We ran vdW-DF3-opt2 on chromium replacing hafnium in AlB2-type hafnium diboride (25% Cr) and found that its average DOS within approximately ±0.4 eV of the Fermi level is 0.329 states/eV per atom.